Calculated properties

- MgCdCu4O6 in Pmm2: HSE03 volume per atom 10.9 Å3/atom
- KMg4Sb3 in R-3m: PET-MAD-S 1.6+D3(BJ) (machine-learned potential) volume per atom 29.4 Å3/atom
- BaSrAgBi in F-43m, +4.5% biaxial strain in the (111) plane: PBEsol volume per atom 35.3 Å3/atom
- Zr4N2AsSb in P-6m2: r2SCAN volume per atom 16.7 Å3/atom
- YSc3S8 in P1: PBEsol volume per atom 19.8 Å3/atom
- MgCdZn2S4 in P-42m, biaxial ε_∥ = -2%, (001) plane: PBEsol volume per atom 21.0 Å3/atom
- In3AlAs3P in Pmm2: r2SCAN volume per atom 26.2 Å3/atom
- LaAlSi in I4_1md: r²SCAN+SOC volume per atom 23.0 Å3/atom